Computed values

formula	space group	system	functional	result
In3VO7	R3m	-	HSE06 hybrid DFT	density 5.164 g/cm³; mean distance to the nearest neighbour 1.888 Å; lattice constant a 8.667 Å; lattice constant c 7.524 Å; mean distance from the In site to its 5 nearest neighbours 2.123 Å
MnFeNi4	Pmmm	-	DFT (PBEsol)	density 9.053 g/cm³; mean distance to the nearest neighbour 2.456 Å; lattice constant a 2.465 Å; lattice constant b 3.454 Å; lattice constant c 7.445 Å; mean distance from the Mn site to its 12 nearest neighbours 2.458 Å
rhombohedral Ga$_{3}$AsTe$_{3}$	R3m	at a pressure of 6 GPa	DFT (PBEsol)	density 7.248 g/cm³; mean distance to the nearest neighbour 2.678 Å; longest distance from Ga to its first shell of neighbours 3.210 Å; change in volume -16.49 %
tetragonal SnZr$_{3}$	I-4	-	r2SCAN meta-GGA	density 6.922 g/cm³; mean distance to the nearest neighbour 2.934 Å; lattice constant a 11.42 Å; lattice constant c 5.778 Å; mean distance from the Sn site to its 9 nearest neighbours 2.997 Å
hexagonal SnNb$_{3}$O$_{6}$	P6$_{3}$22	-	r2SCAN meta-GGA	density 5.807 g/cm³; mean distance to the nearest neighbour 2.137 Å; lattice constant a 5.093 Å; lattice constant c 12.56 Å; mean distance from the O site to its 3 nearest neighbours 2.107 Å
monoclinic Ni$_{8}$MnFe$_{3}$	C2/m	-	DFT (PBEsol)	density 8.908 g/cm³; mean distance to the nearest neighbour 2.454 Å; lattice constant a 8.573 Å; lattice constant b 4.953 Å; lattice constant c 6.077 Å; β of the conventional cell 90.32 °
monoclinic Nb$_{2}$V$_{2}$O$_{7}$	C2/m	-	r2SCAN meta-GGA	density 4.417 g/cm³; mean distance to the nearest neighbour 1.918 Å; lattice constant a 6.525 Å; lattice constant b 8.841 Å; lattice constant c 5.279 Å; β of the conventional cell 99.30 °
monoclinic HgCuCs$_{4}$As$_{2}$	C2/m	-	r2SCAN meta-GGA	density 5.372 g/cm³; mean distance to the nearest neighbour 3.075 Å; lattice constant a 8.242 Å; lattice constant b 11.28 Å; lattice constant c 6.291 Å; β of the conventional cell 91.25 °
trigonal Co$_{2}$TiSi$_{6}$	P-3m1	-	r2SCAN meta-GGA	density 4.449 g/cm³; mean distance to the nearest neighbour 2.310 Å; lattice constant a 3.647 Å; lattice constant c 10.83 Å; mean distance from the Co site to its 8 nearest neighbours 2.294 Å
orthorhombic SnCd$_{2}$PbSe$_{4}$	Pmm2	-	r2SCAN meta-GGA	density 6.972 g/cm³; mean distance to the nearest neighbour 2.858 Å
Hf2BiSb3	Fmm2	-	r2SCAN meta-GGA	density 10.56 g/cm³; mean distance to the nearest neighbour 2.947 Å; lattice constant a 6.171 Å; lattice constant b 9.825 Å; lattice constant c 9.657 Å; mean distance from the Hf site to its 10 nearest neighbours 3.054 Å
tetragonal Ni$_{4}$PtPd$_{2}$Mn	P4/mmm	-	DFT (PBEsol)	density 11.66 g/cm³; mean distance to the nearest neighbour 2.577 Å; lattice constant a 3.719 Å; lattice constant c 7.185 Å; mean distance from the Pd site to its 12 nearest neighbours 2.600 Å